Ta(NH3)Cp(CO)2 adsorbed on N-terminated ε-TaN(10-11) / rev-vdW-DF2 (remark: a bond is so stretched that an adsorbate may be little more than its pieces; a pose with a barely broken bond is lower; some starts fell apart, so it may be short-lived) / nearest surface N distance from adsorbate Ta 2.02 Å / minimum Ta(ads)-Ta(surf) bond distance 3.06 Å / nearest surface Ta distance from adsorbate C 2.08 Å / nearest surface Ta distance from adsorbate O 2.14 Å / d_max(Ta-C) within the adsorbate 2.48 Å / maximum C-C bond length within the adsorbate 1.43 Å